{"compound": "regular Si-O bond near the interface of amorphous SiO2 on β-Ga2O3(-201)", "system": "1.7 Å into the amorphous SiO2 from interface 1, total charge 0, reaction: Si-O + HF → Si-F + H-O", "method": "r2SCAN+rVV10", "remark": "one path at one site in one model; the bonds that change differ from those named; an end point may not be fully relaxed; the top is that of the reactants' approach, before the bond breaks; the reactants have a lower arrangement; not checked against measurements", "forward barrier [eV]": 0.82}
{"compound": "clean (010)-oriented β-Ga2O3 slab", "system": "reaction Ga(dmae)3* + 3 H* (on O) → Ga vacancy holding 3 H + Ga(dmae)3(g) (dmae = 2-dimethylaminoethoxide) at a top Ga atom (originally bonded to 3 O), periodic surface cell, 1.37 nm² in area", "method": "HSE06-D3(BJ)//r2SCAN+rVV10", "remark": "not checked against measurements; a state may be metastable; crowded by its periodic images; the surface is metastable, as it has a lower form", "desorption energy of the etch product [eV]": 5.04}